{"formula": "ZnSiN2(11-20) surface", "sg": "P3m1, trigonal", "case": "7.7-Å-thick slab", "xc": "DFT-PBE", "average distance from each atom to its closest neighbor [angstrom]": 1.775, "extent of the slab's atomic coordinates along the surface normal [angstrom]": 6.744, "minimum interatomic distance [angstrom]": 1.642}
{"formula": "HAlO2", "sg": "Pa-3", "case": "(001) surface, 9.5 Å film", "xc": "HSE06@PBE", "calculated direct band gap [eV]": 6.001}
{"formula": "L10 PdAu", "xc": "PET-MAD-S 1.6 (machine-learned potential)", "volume [A^3/atom]": 16}
{"formula": "alpha-NaH2N", "case": "neutral N self-interstitial, supercell size: 32 atoms, reference: pure elements", "xc": "PBE+D3(BJ)", "remark": "doubtful: it includes the strain energy of another functional's geometry", "E_f [eV]": 1.2}